Formula, Space group, Case, Method, Remark, Result
HfO2 (hafnium oxide), -, "lattice O atom given an initial recoil energy, monoclinic baddeleyite, a < b < c, β = 99°, PKA site CN = 4 (Hf), N = 192 atoms, T = 0 K, recoil angle ≈ 3° to [010] and 48° to a bonded neighbor's direction, O atom 2.7 Å ahead at impact parameter 0.4 Å, E_PKA = 24.8 eV, one MD run", HSE06 on r2SCAN geometries, not checked against measurements, total formation energy of the relaxed residual defects 5.08 eV
GaAs (gallium arsenide), F-43m, "lattice As atom given an initial recoil energy, E_PKA = 13.1 eV, single run, coordination 4 Ga, 144-atom box, 0 K, recoil angle ≈3° to [100] and 52° to a PKA-to-neighbor bond vector, impact parameter b = 1.9 Å for Ga 4.3 Å ahead", HSE06 on r2SCAN geometries, not checked against measurements, total formation energy of the relaxed residual defects 7.62 eV
Al2O3 (alumina), -, "lattice O atom given an initial recoil energy, corundum lattice, primary knock-on atom with 4 bonds to Al, 190-atom simulation cell at 0 K, initial velocity along [-0.57 1 -0.43 -0.25], 48° off the direction of a bond partner, impact parameter 1.1 Å for the O atom 4.5 Å ahead, one run at a recoil energy of 32.6 eV", DFT (r2SCAN), not checked against measurements, total formation energy of the relaxed residual defects 11.27 eV
Si3N4 (silicon nitride), -, "lattice N atom given an initial recoil energy, β phase of Si3N4, site on a 3-fold axis coordinated by 3 Si, 182 atoms, T = 0 K, knock-on about 3° from the direction opposite one bonded neighbor, at 58° to a bond vector from the site and 92° to the c-axis, aimed 1.2 Å wide of the N atom 2.5 Å ahead", r2SCAN molecular dynamics, not checked against measurements, excess energy of the relaxed damaged cell over the undamaged cell following a recoil of 17.2 eV 8.47 eV
Ge (germanium), Fd-3m, "lattice Ge atom given an initial recoil energy, primary knock-on atom with 4 bonds to germanium, 0 K simulation cell of 144 atoms, launched roughly 3° off [111] and 3° from head-on toward a bonded neighbor, launch line passing 0.1 Å from the germanium atom 2.5 Å ahead", r2SCAN molecular dynamics, not checked against measurements, excess energy of the relaxed damaged cell over the undamaged cell following a recoil of 11.9 eV 6.00 eV
SiC (silicon carbide), F-43m, "lattice C atom given an initial recoil energy, primary knock-on atom with 4 bonds to Si, initial kinetic energy 22.6 eV, directed along [1 0.08 0.09], 55° from head-on with a bonded neighbor, aimed 0.5 Å wide of the C atom 4.3 Å ahead, one 184-atom simulation at 0 K", PBEsol on r2SCAN geometries, not checked against measurements, total formation energy of the relaxed residual defects 10.70 eV
AlN, P63mc, "recoiling Al atom, wurtzite structure, bonded to 4 N, 192-atom cell at 0 K, kicked about 3° off [11-20], 33° from pointing at a bonded neighbour, on a line that passes 0.2 Å from the Al atom 3.1 Å ahead, one trajectory after a recoil of 61.6 eV", RPBE on r2SCAN geometries, not checked against measurements, total formation energy of the relaxed residual defects 9.09 eV
MgO (magnesium oxide), Fm-3m, "lattice Mg atom given an initial recoil energy, E_PKA = 81 eV, one run, T = 0 K, 184 atoms, CN = 6 (O), initial velocity along [-1 -0.15 0.14], 12° off the PKA→bonded neighbor vector, impact parameter b = 0.4 Å to O 2.0 Å ahead", PBEsol on r2SCAN geometries, not checked against measurements, total formation energy of the relaxed residual defects 9.26 eV
SiO2, -, "recoiling O atom, α-quartz structure, bonded to 2 Si, 180-atom cell at 0 K, kicked along [1 -0.75 -0.25 0.2], 66° from pointing at a bonded neighbour, on a line that passes 1.4 Å from the O atom 3.0 Å ahead", r2SCAN molecular dynamics, not checked against measurements, excess energy of the relaxed damaged cell over the undamaged cell following a recoil of 17.2 eV 7.56 eV
Si2N2O (disilicon dinitride oxide), -, "lattice N atom given an initial recoil energy, sinoite lattice with c < b < a, 3-fold Si-coordinated site, cell size 200 atoms, temperature 0 K, [0.34 0.45 -1] knock-on, 51° off the vector to a bonded neighbour, Si atom 1.1 Å ahead with a lateral offset of 1.3 Å, one simulation with 17.2 eV transferred to the struck atom", PBEsol on r2SCAN geometries, not checked against measurements, total formation energy of the relaxed residual defects 9.09 eV
ordered Si0.5Ge0.5, F-43m, "lattice Ge atom given an initial recoil energy, [-0.2 -1 -0.57] recoil in a 144-atom cell at 0 K, 4-fold Si coordination, launched 29° from the vector to a bonded neighbour, initial line of flight passing 1.2 Å from the Si atom 2.1 Å ahead", r2SCAN molecular dynamics, not checked against measurements, excess energy of the relaxed damaged cell over the undamaged cell following a recoil of 22.6 eV 7.02 eV; excess energy of the relaxed damaged cell over the undamaged cell following a recoil of 24.8 eV 7.12 eV
C (carbon), Fd-3m, "lattice C atom given an initial recoil energy, E_PKA = 32.6 eV, single run, coordination 4 C, 184-atom box, 0 K, recoil angle ≈3° to [100] and 52° to a PKA-to-neighbor bond vector, impact parameter b = 0.2 Å for C 3.5 Å ahead", DFT (r2SCAN), "not checked against measurements; run without spin, though a magnetic state lies lower", total formation energy of the relaxed residual defects 18.74 eV